| Compound | Symmetry | Case | Method | Remark | Result |
|---|---|---|---|---|---|
| decomposition of adsorbed SiICH3 to adsorbed SiCH3 and adsorbed I on the silicon-terminated (10-11) face of hexagonal MoSi2 | - | - | harmonic transition-state theory on rev-vdW-DF2 | this method missed its lab check on barriers | log10 of the forward rate constant in s⁻¹ at 200 °C 9.7; log10 of the forward rate constant in s⁻¹ at 300 °C 10.3; log10 of the forward rate constant in s⁻¹ at 400 °C 10.7 |
| O at the Cu(111)/Al-terminated wurtzite AlN(0001) coincidence interface | - | most energetically favourable site, 1 impurity atom per 0.72 nm², cell matching 13:9, misorientation 13.9°, strain on AlN -2.2%/-2.2% | r2SCAN meta-GGA | an idealized interface, with no sites tried inside the AlN | nearest Al neighbor distance of the O solute 1.74 Å; nearest Cu neighbor distance of the O solute 1.87 Å; Bader charge of the O solute -1.37 e; Voronoi cell volume of the O solute 9.8 Å^3 |
| NH2/NH-terminated amorphous Si3N4 (4.3 NH2/nm², 4.3 NH/nm²) | - | reaction RuO4 → RuO4* (in which the surface's Si-N bond parts) at a full inhibitor layer of octylphosphonic acid (bound by OctPO3H2 + NH2* → PC8H18O3* + NH3; 4.3 per nm²), less one molecule per cell,, at a gas pressure of 10 Pa, in a 1.16 nm² simulation cell | transition-state theory on optB88-vdW//r2SCAN+rVV10 | not checked against measurements; a structure isn't fully relaxed; from a constrained structure, not a true saddle; its edge-sharing tetrahedra may be unusually reactive; its electronic state is in doubt; one patch of a glass that a learned potential made; other bonds change too; the reference layer relaxed to a lower form; the slab has a lower form; with estimated vibrations | log10 of the rate constant from the adsorbed state in s⁻¹ at 250 °C -42.1 |
| aqueous-phase oxidation of GeH2(SiH3)-SiH3 (a cluster representing SiGe) at the Ge-Si bond by the HO2⁻ ion | - | oxidation via a stepwise pathway, no additional explicit solvent water, etchant at 1 M | LC-ωPBE-D3(BJ)/SMD//B3LYP-D4 | this method missed its lab check; the change with temperature is unreliable; with so few waters the separated reactants lie too high, so the etchant seems too reactive; ωB97M-V's barriers for Ge and SiGe are far above those from measured etch rates | decadic logarithm of the Eyring–Polanyi rate per bond in s⁻¹ at 80 °C with etchant at 1 mol dm⁻³ 6.3 |
| LaPd2Ga2 | P4/nmm | r2SCAN structure | r2SCAN meta-GGA | a lower, magnetic state may exist | areal ballistic conductance for transport normal to the (001) plane 0.291 ×10¹⁵ S/m²; areal ballistic conductance for transport normal to the (100) plane 0.698 ×10¹⁵ S/m²; areal ballistic conductance for transport normal to the (110) plane 0.665 ×10¹⁵ S/m²; areal ballistic conductance for transport normal to the (101) plane 0.657 ×10¹⁵ S/m²; areal ballistic conductance for transport normal to the (111) plane 0.643 ×10¹⁵ S/m² |
| gaseous Si(OMe)(OEt) | - | name: ethoxo(methoxo)silicon | ωB97M-V//ωB97X-D3(BJ) | - | ΔE for cation relaxation from the neutral equilibrium structure -0.68 eV |
| e + TeOBr → Br + TeO+ + 2e (dissociative ionization, gas phase) | - | - | ωB97M-V//ωB97X-D3(BJ) | not checked against measurements | 0 K thermochemical threshold energy 11.30 eV |
| reaction Ni(acac)2* → Ni(acac)* + acac* on Al/Ni-terminated NiAl(110) precovered with 12.2 Al per nm² | - | 1.64 nm² cell, acac: acetylacetonate | r2SCAN+rVV10//rev-vdW-DF2 | the same calculation in rev-vdW-DF2 missed its lab check on clean surfaces' barriers; the barrier may be far too high, as the path may not begin at the reactant's lowest pose; the saddle has no imaginary mode on a rigid slab; the saddle is mainly another motion than the bond's breaking; it binds differently on the clean surface; the clean surface's value is doubtful | change in apparent activation energy relative to the clean surface, both measured from the gas phase -1.39 eV |
| 4H-CSi | - | (O_i + O_i) complex, 4H polytype, charge 0, on the C site with 4 Si at 1.88 to 1.90 Å, atom: O with 1 C at 1.42 Å and 2 Si at 1.69 to 1.90 Å, part of the defect | r2SCAN meta-GGA | - | QTAIM atomic charge of O in the ground state -1.48 e |
| diamond-cubic Ge | - | (C_Ge + H_i) complex, spin magnetic moments of 1 and 0 μB in charge states 0 and -1, respectively, metastable in charge state 0 | r2SCAN meta-GGA | it has rearranged away from the named sites; one charge would lose its carrier to a band; depends on the cell's size | mass-weighted structural difference ΔQ = (Σ mi ΔR_i²)^½ between charge states 0 and -1 3.17 amu^½ Å; largest atom displacement on changing charge state, 0/-1 0.29 Å |
| breaking of the In-O bond in a cluster model of In2O3, In(OH)F(H2O)-OIn(OH)2(H2O), on reaction with HCl in the aqueous phase | - | extra explicit H2O: 3, etchant: 1 mol/L, preassociated, pathway: metal binds incoming ligand first | LC-ωPBE-D3(BJ)/SMD//B3LYP-D4 | this method missed its lab check; the metal has fewer neighbors than in many solids, so may react far more easily than its film; the metal may hold too few waters; ωB97M-V's barriers on metals are below measured ones; forms with a further bridge, which can be much lower, were left out | maximum Gibbs energy rise from the reactants or any minimum to a later transition state at 25 °C 43.2 kJ mol⁻¹; per-bond log10 TST rate (rate in s⁻¹) for 1 M preassociated etchant at T = 25 °C 5.2 |
| bare Cu(110) following oxygen adsorption, 16.7 × 10¹⁴ cm⁻² O added | - | reaction 1/2 O2(g) → O(surface), 0.72 nm² slab cell | r2SCAN+rVV10 | this method missed its lab check; a rebuilt layer, which a real surface needn't reach; r2SCAN+rVV10's magnetism here may be an artefact | coverage-averaged reaction energy, 0 → this coverage -1.64 eV; average reaction energy from 11.2 per nm² to this coverage -1.19 eV |